Calculated properties

Crystal & Case & Functional & Remark & Hf 4f7/2 core ionization energy (relative to the vacuum level of the surface with no adsorbate, calibrated using one experimental peak) [eV] \\
\hline
hydroxylated monoclinic HfO2(-111), with 2.3 terminal OH and 2.3 bridging OH per nm² & surface Hf atom (bonded to 6 O and H, and to C of the adsorbate; 1.8 Å below the adsorbate-free surface's top heavy atom) beside intact adsorbed AlMe2(OiPr), coverage 0.76 per nm² & r2SCAN ΔSCF on r2SCAN+rVV10 geometries & its lab check passed, but had no case like this; its calibration, in a metal, may not carry over; less sure for a transition metal in a compound & 21.42 \\
low-cristobalite SiO2 (101) facet terminated by single silanols at 4.9/nm² & Hf atom (in a molecule with no bond to the surface; bonded to 4 N) of intact adsorbed Hf(NEt2)4, coverage 0.61 per nm² & r2SCAN ΔSCF on r2SCAN+rVV10 geometries & its lab check passed, but had no case like this; its calibration, in a metal, may not carry over; at best metastable, as a reacted form is lower; less sure for a transition metal in a compound & 20.65 \\